A (100) slab of Cs₂MoOCl₅ in I4mm, #107 (7.2 Å film) was studied in r2SCAN+D3(BJ), where its electron affinity χ equals 4.2 eV.
Within DFT-HSE06, a (010) slab of SnPtO₄ in Cmmm, #65 (9.9 Å film) is found to have an electron affinity χ of 6.5 eV.
The (001) surface of MgMnF4 in C2/c (3.6 Å film) was studied in vdW-DF2, where its electron affinity χ equals 3.8 eV.
Within DFT-r2SCAN, a (001) slab of ordered Ge₀.₂₅Si₀.₇₅ in Pmmn, #59 (5.5 Å film, hydrogen-capped) is found to have an electron affinity χ of 3.2 eV.
V_Hf× (next to 3 S and 3 Se) in a sheet of ordered HfS₁.₅Se₀.₅ (36-atom cell) was studied in HSEsol (remark: doubtful), where its electron affinity χ equals 6.7 eV.
A (100) surface slab of TlHF₂ (about 9 Å thick (on the ordered crystal's own axes)) was studied in DFT-HSE06, where its electron affinity χ equals 2.8 eV.
A (001) slab of AuAlS₂ in C2/c, #15 (8.8 Å film) was studied in DFT-r2SCAN, where its electron affinity χ equals 3.6 eV.
A (100) slab of RbSnCl₃ in P2₁/m, #11 (11.0 Å film) was studied in HSEsol, where its electron affinity χ equals 2.4 eV.
Within DFT-PBEsol, a (001) slab of CaCO₃-IIIb (12.4 Å film) is found to have an electron affinity χ of 1.4 eV.
Within DFT-r2SCAN, a (100) slab of La₂NBi in P4/nmm, #129 (9.5 Å film) is found to have an electron affinity χ of 2.3 eV.
Within mBEEF, a (112̄0) slab of CdS in R3m, #160 (10.3 Å film) is found to have an electron affinity χ of 4.2 eV. As measured, CdS (P63mc) has an electron affinity of 4.5 eV (n-type).
An atomically thin sheet of SnPt₃S₄Se₄ in Cm, #8 (1 layer) was studied in HSE06+D3(BJ) (remark: doubtful), where its electron affinity χ equals 4.6 eV.
A (010) slab of BiNbO₄ in C2/c, #15 (5.6 Å film) was studied in MS1, where its electron affinity χ equals 4.6 eV.
A (112̄0) slab of MgBe₂P₂ in P3̄m1, #164 (10.9 Å film) was studied in DFT-r2SCAN, where its electron affinity χ equals 3.6 eV.
Within HSE12s, a sheet of SnTeS4 in P2/m (1 layer) is found to have an electron affinity χ of 5.0 eV.
A (101̄0) slab of MgSc₂SnO₆ in P3̄m1, #164 (8.7 Å film) was studied in HSEsol, where its electron affinity χ equals 3.5 eV.
The (100) surface of Fr2PoCl4Br2 in I4/mmm (7.7 Å film) was studied in DFT-PBEsol, where its electron affinity χ equals 3.7 eV.
An atomically thin sheet of WMoSe₂Te₂ in Cm, #8 (2 layers) was studied in r2SCAN-L, where its electron affinity χ equals 3.8 eV.
A (112̄0) slab of SrCa₂Te₃ in P3̄m1, #164 (13.6 Å film) was studied in HSE12s+SOC, where its electron affinity χ equals 2.5 eV.
The (110) surface of BaAgAsTe3 in P21/m (3.9 Å film) was studied in DFT-r2SCAN, where its electron affinity χ equals 3.6 eV.
Within DFT (LDA), a (110) slab of YAlSi in I4₁md, #109 (4.3 Å film) is found to have an electron affinity χ of 4.0 eV.
Within DFT-r2SCAN, a (010) slab of Ba₂CaWO₆ in C2/m, #12 (8.8 Å film) is found to have an electron affinity χ of 2.7 eV.
Within DFT-PBEsol, a (110) slab of GaVO₄ in Cmcm, #63 (9.2 Å film) is found to have an electron affinity χ of 3.8 eV.
Within r2SCAN+D3(BJ), a (100) slab of Ba₂YO₃F in P4/nmm, #129 (4.3 Å film) is found to have an electron affinity χ of 0.8 eV.